Simulation summary

- hcp Ru (P63/mmc), Cu substituting for Ru, under +1.6% of biaxial strain in the (0001) plane, 2.78% Cu: DFT-PBEsol average DOS within approximately ±0.4 eV of the Fermi level 0.834 states/eV per atom
- Ta4Ga2N (Pbam): DFT-PBEsol average DOS within approximately ±0.4 eV of the Fermi level 0.396 states/eV per atom, VRH shear modulus G 110.7 GPa, E_VRH 282.8 GPa, ν (Hill average) 0.278, speed of sound (longitudinal, polycrystalline) 5.128 km s⁻¹, polycrystalline transverse sound velocity 2.845 km s⁻¹
- Sc4TiAl3 (P4/mmm, tetragonal): DFT-r2SCAN average DOS within approximately ±0.4 eV of the Fermi level 0.520 states/eV per atom, spin polarisation in the vicinity of the Fermi level 0.18 %, largest local spin magnetic moment μ_spin 1.629 Bohr magnetons
- Hf3Ru4Fe (P4/mmm, tetragonal): DFT-r2SCAN average DOS within approximately ±0.4 eV of the Fermi level 0.299 states/eV per atom, spin polarisation in the vicinity of the Fermi level 16.61 %, largest local spin magnetic moment μ_spin 3.479 Bohr magnetons
- Sr2IrAuIn4 (Amm2, orthorhombic), neutral In monovacancy (12-fold site), calculated in a cell of 32 atoms: r²SCAN+D3(BJ)+SOC average DOS within approximately ±0.4 eV of the Fermi level 0.477 states/eV per atom
- Rh7In (Fm-3m): DFT-HSE06 average DOS within approximately ±0.4 eV of the Fermi level 0.683 states/eV per atom
- Y2IrPdC (P4/mmm, tetragonal), Lu atom occupying an Y lattice site, sublattice concentration 1/12: mBEEF average DOS within approximately ±0.4 eV of the Fermi level 0.393 states/eV per atom
- Co2NiB (I-4): DFT-PBEsol average DOS within approximately ±0.4 eV of the Fermi level 1.022 states/eV per atom, spin polarisation in the vicinity of the Fermi level -49.69 %, largest local spin magnetic moment μ_spin 1.411 Bohr magnetons
- HfPdCuIn (F-43m, cubic): DFT-PBEsol average DOS within approximately ±0.4 eV of the Fermi level 0.399 states/eV per atom
- Ag5ZnIn (P4/mmm, tetragonal), neutral interstitial In, calculated in a cell of 28 atoms: mTASK average DOS within approximately ±0.4 eV of the Fermi level 0.259 states/eV per atom
- WAl4 (Cm, monoclinic), Zr atom occupying a W lattice site (11-fold site), sublattice concentration 1/9: r²SCAN+SOC average DOS within approximately ±0.4 eV of the Fermi level 0.287 states/eV per atom
- Ca2AlO4 (I4/mmm, tetragonal): HSE12s average DOS within approximately ±0.4 eV of the Fermi level 0.585 states/eV per atom
- CeOsSi3 (I4mm), neutral Ce vacancy, 25-atom cell: SCAN average DOS within approximately ±0.4 eV of the Fermi level 0.870 states/eV per atom
- MoW2Ge3Si3 (Amm2, orthorhombic): r²SCAN+rVV10 average DOS within approximately ±0.4 eV of the Fermi level 0.147 states/eV per atom, energy of mixing ΔE_mix (reference states: WGeSi and MoGeSi, both in space group Fmm2) -1.530 meV atom⁻¹
- La2MnIr3Si4 (C222), Ge substituting for Si (site 3 of 3), 1 in 12: DFT-r2SCAN average DOS within approximately ±0.4 eV of the Fermi level 0.586 states/eV per atom, spin polarisation in the vicinity of the Fermi level -0.69 %, net μ_spin per cell 9.211 Bohr magnetons, largest local spin magnetic moment μ_spin 3.309 Bohr magnetons
- Zr3Zn3N (Fd-3m, cubic), Ti atom occupying a Zr lattice site, sublattice concentration 1/12: r²SCAN+SOC average DOS within approximately ±0.4 eV of the Fermi level 0.619 states/eV per atom
- Pd3Cu5 (Cmmm): WC average DOS within approximately ±0.4 eV of the Fermi level 0.513 states/eV per atom
- VGe2 (P6222): SCAN average DOS within approximately ±0.4 eV of the Fermi level 0.506 states/eV per atom
- ScMnFeB2 (I-4m2, tetragonal), neutral Mn antisite on the Sc site, calculated in a cell of 25 atoms: DFT-r2SCAN average DOS within approximately ±0.4 eV of the Fermi level 0.450 states/eV per atom, spin polarisation in the vicinity of the Fermi level -4.37 %, net μ_spin per cell 20.54 Bohr magnetons, largest local spin magnetic moment μ_spin 3.679 Bohr magnetons
- PtPdNi2Si2 (P4mm, tetragonal): DFT (LDA) average DOS within approximately ±0.4 eV of the Fermi level 0.181 states/eV per atom
- Mg4Zr4Pd3Pt5 (Cm, monoclinic): DFT (LDA) average DOS within approximately ±0.4 eV of the Fermi level 0.569 states/eV per atom
- h-ditungsten trinitride, As atom occupying a N lattice site (3-fold site), sublattice concentration 1/24: optB88-vdW average DOS within approximately ±0.4 eV of the Fermi level 0.339 states/eV per atom
- Zr6IrTe2 (P31m, trigonal), neutral Zr monovacancy (14-fold site), calculated in a cell of 27 atoms: DFT-PBEsol average DOS within approximately ±0.4 eV of the Fermi level 0.767 states/eV per atom
- Pd2Au5Ag (Pbam, orthorhombic), neutral Au monovacancy (site 2 of 3), calculated in a cell of 32 atoms: DFT (LDA) average DOS within approximately ±0.4 eV of the Fermi level 0.413 states/eV per atom
- CrMnSe4, ultrathin sheet: DFT (LDA) average DOS within approximately ±0.4 eV of the Fermi level 0.566 states/eV per atom, spin polarisation in the vicinity of the Fermi level 43.42 %, largest local spin magnetic moment μ_spin 2.802 Bohr magnetons
- Ru3Rh2Co7 (P3m1, trigonal): MGGAC average DOS within approximately ±0.4 eV of the Fermi level 0.966 states/eV per atom, spin polarisation in the vicinity of the Fermi level -28.39 %, largest local spin magnetic moment μ_spin 2.043 Bohr magnetons
- TiPd6Ni (P4/mmm), neutral Ni vacancy, 32-atom cell: DFT-PBEsol (remark: doubtful) average DOS within approximately ±0.4 eV of the Fermi level 1.134 states/eV per atom, spin polarisation in the vicinity of the Fermi level -5.43 %, largest local spin magnetic moment μ_spin 0.600 Bohr magnetons
- Ti2AlC MAX phase (P63/mmc), Ge substituting for C, 1 in 8: DFT-PBEsol average DOS within approximately ±0.4 eV of the Fermi level 0.431 states/eV per atom
- B2 MnPd: DFT-PBEsol average DOS within approximately ±0.4 eV of the Fermi level 0.644 states/eV per atom, largest local spin magnetic moment μ_spin 3.845 Bohr magnetons [lab value: MnPd (CuAuI type, P4/mmm): ordered moment = 4.4 μB (for Mn, 298 K, neutron diffraction)]
- ordered Hf0.2Zr0.8C (I4/mmm, tetragonal), neutral Zr antisite on the Hf site, calculated in a cell of 50 atoms: SOGGA average DOS within approximately ±0.4 eV of the Fermi level 0.145 states/eV per atom
- Pd6AuSn12 (R-3, rhombohedral), neutral Au antisite on the Sn site (4-fold site), calculated in a cell of 38 atoms: DFT-PBEsol average DOS within approximately ±0.4 eV of the Fermi level 0.445 states/eV per atom
- K3HfTa2O9 (P-3m1, trigonal), neutral C interstitial, calculated in a cell of 45 atoms: DFT-HSE06 (remark: doubtful: the average over energy may be far from the value at the Fermi level itself, and can even change the other way) average DOS within approximately ±0.4 eV of the Fermi level 0.061 states/eV per atom